Calculated properties

Compound  Symmetry  Case  Functional  Remark  Result
tetragonal Ca1 Cl3 Rb1  #127  using the RbSrCl₃ cell parameters  DFT (r2SCAN)  doubtful  hole effective mass (harmonic mean over directions) 2.126 m_0
tetragonal ordered IrNiGe₀.₅Si₀.₅  #99  -  DFT (PBEsol)  without LO-TO splitting  maximum zone-center phonon frequency (no LO-TO splitting) 437 cm⁻¹